Simulation summary

At the r2SCAN meta-GGA level, TiMn2Ir3 (space group Cmmm) shows a zz component of the Ti electric-field-gradient tensor in its principal axis system of 0.30 ×10²¹ V/m², a Ti quadrupolar asymmetry parameter η_Q of 0.46, a size of the Ti NMR quadrupolar coupling C_Q of 1.81 MHz and a highest ν_NQR(Ti) of 0.378 MHz.
At the r2SCAN meta-GGA level, YMg3Pd12 (space group P4/mmm) shows a number of 4d electrons per yttrium atom in filled states of 2.0, an occupied Y 4d band centre relative to E_F of -2.83 eV, a number of 4d electrons per palladium atom in filled states of 9.4 and an occupied Pd 4d band centre relative to E_F of -2.55 eV.
At the r2SCAN meta-GGA level, CaAlSn (space group Pnma) shows an optical reflectivity R at 450 nm of 59 %, an optical reflectivity R at 550 nm of 51 %, an optical reflectivity R at 633 nm of 56 % and an optical reflectivity R at 650 nm of 57 %.
According to r2SCAN meta-GGA, Ti5In4Ga (space group P4/mmm) has a shear elastic modulus of 61.5 GPa, a Young's modulus of 153 GPa, a lateral contraction ratio ν of 0.25, a density of 6.93 g/cm3, a bulk modulus of 101 GPa and an elastic anisotropy (universal index) of 0.47.
At the r2SCAN meta-GGA level, Zn3Ti2O7 (space group Cmc21) shows a bulk modulus divided by modulus of rigidity of 2.22, a v_l of 7.05 km/s, a transverse speed of sound of 3.74 km/s, a v_m of 4.18 km/s, a Debye temperature T_D of 574 K and a κ_min of 1.7 W/(m·K).
According to r2SCAN + SOC, full-Heusler Fe2NbAl (space group Fm-3m) has an electronic band gap at the r2SCAN+SOC level of 0.55 eV.
At the r2SCAN meta-GGA level, CaZn (space group Cmcm) shows a mean Bader charge on calcium atoms of 1.31 e and a mean Bader charge on zinc atoms of -1.31 e.
At the r2SCAN meta-GGA level, Sc4Ir3In (space group P4/mmm) shows a shortest Sc–Ir bond length of 2.80 angstrom and a shortest Sc–In bond length of 2.91 angstrom.
According to r2SCAN+rVV10, CsLiCl2 (space group C2/c) has an effective mass of holes in the [101] direction of 2.4 mₑ, a hole eff. mass (17° from [10−1]) of 12 mₑ and an effective hole mass parallel to b of 34 mₑ.
At the r2SCAN meta-GGA level, CuCoPdS4 (space group Imma) shows a zz component of the Cu electric-field-gradient tensor in its principal axis system of -0.16 ×10²¹ V/m², a Cu quadrupolar asymmetry parameter η_Q of 0.83, a size of the Cu NMR quadrupolar coupling C_Q of 0.830 MHz, a highest ν_NQR(Cu) of 0.460 MHz, a zz component of the Co electric-field-gradient tensor in its principal axis system of -2.97 ×10²¹ V/m² and a Co quadrupolar asymmetry parameter η_Q of 0.24.
According to HSE06 hybrid DFT, Tl3Y3HfS8 (space group R-3m) has a theoretical energy gap of 1.80 eV.
According to r2SCAN+U, CsBaMoF6 (space group Imma) has a m_e* along a of 0.55 mₑ, an electron effective mass m_e* along the c direction of 2.7 mₑ and an effective mass of electrons along the crystallographic b axis of 4.1 mₑ.
At the r2SCAN+rVV10 level, C3H10NO5P (space group P21/c) shows an electron density-of-states effective mass of 5.1 mₑ, a 300 K effective density of conduction-band states N_C of 2.9e+20 cm⁻³, a CB1–CB2 separation of 0.00 eV, a hole effective mass of 10 mₑ, a hole density-of-states effective mass of 14 mₑ and an effective density of states for holes at T = 300 K of 1.3e+21 cm⁻³.
At the r2SCAN meta-GGA level, La2RhPd4Sb3 (space group P-4m2) shows a N(E_F) of 0.69 per eV per atom.
At the r2SCAN meta-GGA level, RbCoNp2S4 (space group Cmcm) shows a magnetization of 0.36 T and a spin polarization at the Fermi level of 100 %.
Experiment gives YMoB4 (Pbam) a band gap of 0.28 eV (resistivity vs temperature). According to GW (G0W0 from r2SCAN), YMoB4 (space group Pbam) has a theoretical energy gap of 0.40 eV.
According to r2SCAN meta-GGA, MgIn2Sn5 (space group Imm2) has a density of states at the Fermi energy including spin-orbit interaction of 0.50 per eV per atom.
At the HSE06 hybrid DFT level, TaPtGa (space group F-43m) shows a theoretical energy gap of 1.65 eV.
According to r2SCAN meta-GGA, CaMgPt2P2 (space group Pmc21) has a ratio of absorption cross-section to particle volume for a small sphere suspended in water at wavelengths of 400 to 700 nm of 9.4 μm²/μm³ and a ratio of absorption cross-section to particle volume for a small sphere suspended in water at wavelengths of 700 to 1350 nm of 2.7 μm²/μm³.
According to r2SCAN+rVV10, Na3PaSn2Te6 (space group C2/m) has a zz component of the Pa electric-field-gradient tensor in its principal axis system of 8.42 ×10²¹ V/m², a Pa quadrupolar asymmetry parameter η_Q of 0.05, a zz component of the Sn electric-field-gradient tensor in its principal axis system of -1.46 ×10²¹ V/m² and a Sn quadrupolar asymmetry parameter η_Q of 0.16.
According to r2SCAN meta-GGA, La2Zn2Ge (space group C2/m) has an optical reflectivity R at 450 nm of 55 %, an optical reflectivity R at 550 nm of 60 %, an optical reflectivity R at 633 nm of 58 % and an optical reflectivity R at 650 nm of 57 %.
At the r2SCAN meta-GGA level, YSc2HfRh4 (space group R-3m) shows an unscreened Drude ħω_p of 4.80 eV, a lowest bare plasma energy over all polarisations of 4.66 eV, a lowest-energy plasmon of 11.61 eV, a localised surface plasmon Q factor (−ε_1/ε_2) for 633 nm light of 0.23, a solar absorptance at zero transmittance of 44 % and a fraction of daylight transmitted by a 10-nm-thick film of 43 %.
At the r2SCAN meta-GGA level, MnP3 (space group Pnma) shows a 3d-projected local density of states at the Fermi level per eV per manganese atom of 1.06 and a 3p-projected local density of states at the Fermi level per eV per phosphorus atom of 0.13.
According to r2SCAN+rVV10, TiGeTe (space group P4/nmm) has an ε_2 at 3 eV excluding the intraband (Drude) term of 17 and an ε_2 at 5 eV excluding the intraband (Drude) term of 9.4.
According to r2SCAN meta-GGA, CrFeB2 (space group Pmc21) has a CIE L* of 78, an a* value of 1, a CIE 1976 b* coordinate of 2 and a CIELAB chroma of 2.
At the r2SCAN+U+rVV10 level, Mn2VI6 (space group C2/m) shows an effective hole mass parallel to b of 0.57 mₑ and a hole eff. mass (22° from [101]) of 1.9 mₑ.
According to r2SCAN+rVV10, CaAu2Sb2 (space group P21/m) has an average volume per atom of 24.9 A^3/atom.
According to r2SCAN meta-GGA, Y4Mg3Ir2 (space group P2/m) has a ratio of absorption cross-section to particle volume for a small sphere suspended in water at wavelengths of 400 to 700 nm of 23 μm²/μm³ and a ratio of absorption cross-section to particle volume for a small sphere suspended in water at wavelengths of 700 to 1350 nm of 6.4 μm²/μm³.
According to r2SCAN+U, TlFeF3 (space group Cmmm) has a number of 2p electrons per fluorine atom in filled states of 5.7 and a normalized first moment of the occupied F 2p projected density of states about the VBM of -4.98 eV.
At the r2SCAN meta-GGA level, CaPdTeO6 (space group P-31c) shows a valence-band separation E_v1 − E_v2 of 0.00 eV.
At the HSE06 hybrid DFT level, K2Ag2TeSe4 (space group C2/m) shows a theoretical energy gap of 0.22 eV.
According to HSE06 hybrid DFT, ThIrBi (space group F-43m) has a theoretical energy gap of 0.00 eV.